First-principles data

| Crystal | Symmetry | Case | Method | Remark | Result |
|---|---|---|---|---|---|
| FePt2 | P63/mmc | - | PBEsol | - | total magnetic moment per atom 1.28 μB/atom |
| Na2MgZrSe4 | P2/m, monoclinic | neutral Zr vacancy defect, 32-atom supercell, referenced to the pure elements | r2SCAN | - | ΔEf 8.62 eV |
| InMnI3 | - | thin (110)-oriented layer, around 8 Å in thickness, indices relative to the ordered structure's axes, outermost I exchanged for Cl | LDA | - | IP 5.76 eV |
| MgZn2O3 | Pmn2_1, orthorhombic | (010) face, film 9.6 angstroms in thickness | AM05 | - | IP 4.86 eV |
| IrCo | P-3m1, trigonal | (10-10) face, film 9.2 angstroms in thickness | HISS | - | calculated energy band gap 0.00 eV |
| MnPd14Au | P4/mmm, tetragonal | Ni at the Pd position (site 3 of 5), 1 of 28 replaced | HSE06 | doubtful: the cell isn't fully relaxed | N(E) within ~0.4 eV of EF 0.515 states/eV per atom; spin polarization near the Fermi level -56.61 %; net spin magnetisation per cell 19.55 μ_B; maximum local spin moment 4.488 μ_B |
| HfSnS2Te2 | P-3m1 | neutral Sn-on-Hf antisite, 24-atom cell | HSE12s | - | N(E) within ~0.4 eV of EF 0.172 states/eV per atom |
| IrCo4Al5 | Cmmm, orthorhombic | (100) face, film 8.1 angstroms in thickness | HISS | - | calculated energy band gap 0.00 eV |
| Fe3PtNi4 | I4/mmm, tetragonal | - | LDA | - | N(E) within ~0.4 eV of EF 0.987 states/eV per atom; spin polarization near the Fermi level -47.20 %; maximum local spin moment 2.685 μ_B |
| Na2LaReN4 | C2, monoclinic | - | r²SCAN0 | - | median of the energy distribution of optical transitions 7.127 eV |
| Sr9YAg4Zn2 | P1, triclinic | closely spaced dopants | optPBE-vdW | - | N(E) within ~0.4 eV of EF 0.890 states/eV per atom |
| NbW | Cmmm | (010) surface, 11.3 Å film | rMS-RPBEl | - | N(E) within ~0.2 eV of EF 0.805 states/eV per atom |